Experimentally, CdSiAs2 (I-42d) has a band gap of 1.55 eV (chalcopyrite, at Γ). With PBEsol, we obtain for chalcopyrite CdSiAs2 (space group I-42d) a calculated bandgap of 0.59 eV.